W (space group Im-3m, No. 229), in compression along [111], other stresses relaxed
functional: r²SCAN
d(W–W) of the most stretched bond at a compressive strain of 10%: 2.785 Å
d(W–W) of the most stretched bond at a compressive strain of 12%: 2.795 Å
d(W–W) of the most stretched bond at a compressive strain of 14%: 2.805 Å
d(W–W) of the most stretched bond at a compressive strain of 16%: 2.817 Å